Calculated properties

With DFT-PBEsol, we obtain for Rb2LiCrBr6 in No. 164 a bulk modulus of 12 GPa.

With MS0, we obtain for a neutral Al-on-As antisite (site 1 of 4) in Ga7AlP4As4 in R3m (48-atom cell) a theoretical largest E_g near the Fermi energy of 0.547 eV and a theoretical ε(lowest unoccupied) − ε(highest occupied) of 0.000 eV.

With optB86b-vdW, we obtain for the point defect W(Hg) in wurtzite-stannite Cu2HgSiSe4 (1/4 substitution) (remark: doubtful: the moment doesn't fit the electron count, so bands are partly filled on this k-mesh) a total magnetization of the cell of 1.885 μB and a highest spin moment of any atom of 1.142 μB.

Calculations on a (100) thin film of SrTeO4 (~8 Å thick, outermost O replaced by Se) with HISS yield a theoretical minimum vertical band gap of 2.331 eV.